Task: estimate the DFT-r2SCAN result for CsRbGd2Se4 [P2/m].
Answer: magnetization M 1.8 μB per atom

Q: What does DFT-r2SCAN give for a (001) thin film of TiPt$_{4}$ (film thickness ~14 Å, plane indexed on the ordered lattice, Ni replacing the outermost Pt atoms)?
A: The D(E) averaged from about 0.2 eV below to about 0.2 eV above E$_{F}$ is 0.858 states/eV per atom.

Task: estimate the DFT-r2SCAN result for a neutral P vacancy (site 1 of 3) in Al7P6As [Imm2] (28-atom cell, from the pure elements).
Answer: energy of formation 4.6 eV

Q: What does DFT-PBEsol give for a (10$\bar{1}$0)-oriented surface of MgCeCu$_{2}$ [P6$_{3}$/mmc] (film 3.9 angstroms in thickness)?
A: The work function φ is 2.8 eV.

Task: estimate the DFT-PBEsol result for Ga$_{4}$AlP$_{3}$As$_{2}$ [F222] (remark: doubtful: it relaxed to a cell whose proportions differ from the given one's by over 8%).
Answer: calculated band-gap energy 1.3 eV

Task: estimate the PBEsol+DMFT result for VCr$_{5}$ [Cmmm].
Answer: maximum long-time d-shell magnetic moment in the paramagnetic phase 0.133 μ_B, maximum instantaneous local moment of a d shell 1.941 μ_B and mass enhancement m*/m 1.232

Task: estimate the SCAN+rVV10 result for SrNiCu$_{2}$ [R$\bar{3}$m].
Answer: D(E) averaged from about 0.2 eV below to about 0.2 eV above E$_{F}$ 0.468 states/eV per atom and avg. Fermi velocity v$_{F}$ 5.219 10⁵ m/s

Q: What does MVS give for a (001) thin film of La$_{3}$Pt$_{2}$Cu$_{4}$ (film thickness ca. 8 Å, Miller–Bravais indices {10-11} in the hexagonal parent, Ni substitution at the outermost Cu positions)?
A: The work function φ is 2.8 eV.

Task: estimate the SOGGA result for a (010) film of Au4CuGa (about 11 Å thick ({001} on the underlying tetragonal axes)).
Answer: work function φ 5.0 eV

Task: estimate the DFT-PBEsol result for a neutral O vacancy (site 1 of 4) in V3NiO8 [C2] (24-atom cell, from the pure elements).
Answer: energy of formation 5.0 eV

Q: What does r2SCAN+SOC give for a neutral Sn-site vacancy (VSn) (site 1 of 2) in Sn$_{2}$Si$_{6}$C$_{7}$Ge [R3m] (48-atom supercell)?
A: The D(E) averaged from about 0.4 eV below to about 0.4 eV above E$_{F}$ is 0.140 states/eV per atom.

Q: What does BEEF-vdW give for a neutral Cu interstitial in TaSn3S8 [P2/m] (24-atom cell)?
A: The D(E) averaged from about 0.4 eV below to about 0.4 eV above E$_{F}$ is 0.213 states/eV per atom.

Q: What does HSE12s give for a (001)-oriented surface of Mg$_{2}$ZnO$_{3}$ [P4/nmm] (film 12.7 angstroms in thickness)?
A: The calculated minimum vertical band gap is 4.490 eV.

Task: estimate the DFT-PBEsol result for a neutral Ar interstitial in TaSe4 [C2/c] (30-atom cell, Se-rich).
Answer: energy of formation 2.0 eV

Task: estimate the DFT-r2SCAN result for LaAgMoWO$_{8}$ [I$\bar{4}$].
Answer: density 6.475 g/cc, average nearest-neighbor distance ⟨d$_{NN}$⟩ 1.910 Å, a-axis lattice constant 5.387 Å, length of lattice vector c 11.57 Å, mean separation ⟨d⟩ between molybdenum and its 4 closest neighbors 1.782 Å and mean separation ⟨d⟩ between tungsten and its 4 closest neighbors 1.797 Å

Q: What does DFT-PBEsol give for a neutral C vacancy (next to 4 Ti and 2 V) in TiVC [I-4m2] (30-atom cell) (remark: doubtful: the average over energy may be far from the value at the Fermi level itself, and can even change the other way)?
A: The D(E) averaged from about 0.4 eV below to about 0.4 eV above E$_{F}$ is 0.743 states/eV per atom.

Q: What does rSCAN give for the (001) surface of rock-salt GaP [Fm-3m] (12.7 Å film)?
A: The D(E) averaged from about 0.2 eV below to about 0.2 eV above E$_{F}$ is 0.552 states/eV per atom.

Q: What does BEEF-vdW give for a (100)-oriented surface of Ta$_{5}$Cr [Cmmm] (film 9.2 angstroms in thickness) (remark: doubtful: it includes the strain energy of another functional's geometry)?
A: The surface energy σ is 2.5 J/m^2.

Task: estimate the SevenNet-0 (machine-learned potential) result for In2TaNbO8 [P2].
Answer: volume per atom 13 Å³ per atom

Q: What does HISS give for a (100)-oriented surface of LuAgTe$_{2}$ [P$\bar{4}$2$_{1}$m] (film 3.4 angstroms in thickness)?
A: The calculated band-gap energy is 1.9 eV.

Q: What does MACE-MPA-0 (machine-learned potential) give for Sc$_{4}$Al$_{2}$As$_{5}$Se [P1]?
A: The transverse sound velocity v$_{t}$ of the polycrystalline aggregate is 3.007 km s⁻¹ and the Debye temperature (elastic) is 365.3 K.

Task: estimate the PBEsol+DMFT result for Ca$_{2}$CuS$_{3}$ [C2/m].
Answer: maximum long-time d-shell magnetic moment in the paramagnetic phase 0.008 μ_B, maximum instantaneous local moment of a d shell 0.388 μ_B and mass enhancement m*/m 1.003

Q: What does AM05 give for a Hg atom occupying an In lattice site (HgIn) in 3R-silver indium oxide (substituted fraction x = 1/7)?
A: The maximum spin magnetic moment on a single atom is 0.062 μ_B.

Task: estimate the AM05 result for Si substituting for Ga (site 2 of 4) in InGa4AlP6 [Pmm2] (1 in 8) (remark: doubtful: it includes the strain energy of another functional's geometry).
Answer: energy of substitution 1.3 eV